{"formula": "AgMnO4", "sg": "#14", "case": "chromium substitutional on manganese", "xc": "r2SCAN with HSE06 band edges", "no. of unpaired e⁻ (charge 0)": 1, "no. of unpaired e⁻ (charge -1)": 0.00}
{"formula": "SrWO4", "sg": "#125", "case": "interstitial strontium", "xc": "HSE06 hybrid DFT", "remark": "further charges may be stable", "(1+/2+) defect level above the top of the valence band [eV]": 4.20, "(1+/2+) defect level below the bottom of the conduction band [eV]": 1.14}
{"formula": "IrSbS", "sg": "#61", "case": "bromine substitutional on sulfur", "xc": "r2SCAN with HSE06 band edges", "remark": "further charges may be stable", "no. of unpaired e⁻ (charge +1)": 0.00, "no. of unpaired e⁻ (charge 0)": 1}
{"formula": "argyrodite Ag7PS6", "case": "interstitial sulfur", "xc": "r2SCAN with HSE06 band edges", "remark": "further charges may be stable", "(0/1+) defect level above the top of the valence band [eV]": 0.83, "(0/1+) defect level below the bottom of the conduction band [eV]": 1.14, "(2−/0) defect level above the top of the valence band [eV]": 1.91, "(2−/0) defect level below the bottom of the conduction band [eV]": 0.05}
{"formula": "CaZnGe", "sg": "P63/mmc", "case": "dilute Cr solute", "xc": "r2SCAN meta-GGA", "remark": "it replaces Zn; with a chemical potential of -0.36 eV for the replaced atom", "solution enthalpy referenced to the pure solute element [eV]": 0.76}
{"formula": "AgInGa4Te8", "sg": "#5", "case": "(0 0 1) facet, top layer a half-occupied layer of Te, then Te and AgGa, from the bulk band edges", "xc": "r2SCAN+rVV10", "valence band maximum below the vacuum level [eV]": 5.71}
{"formula": "BaHgSe2", "sg": "#26", "xc": "r2SCAN+rVV10", "hull distance [meV/atom]": 0.0, "cohesion energy [eV atom⁻¹]": 3.46, "crystallographic density D_x [g/cc]": 6.64, "SOC-corrected formation energy [eV atom⁻¹]": -1.370}
{"formula": "zinc-blende GaAs", "case": "copper diffusing interstitially, charge state +1", "xc": "r2SCAN meta-GGA", "E_mig for diffusion in three dimensions [eV]": 0.22}